Computed values

| compound | functional | remark | result |
|---|---|---|---|
| Y6WO12(01-12)/ScVO4(110) junction | r²SCAN+rVV10 | - | separation work 1.60 J/m^2; smallest cross-interface atomic separation 2.00 Å; potential step due to the interface dipole -2.07 eV |
| Tc(10-10)/monoclinic Al2O3(100) junction | r²SCAN+rVV10 | this method failed a lab check: work of separation | separation work 1.19 J/m^2 |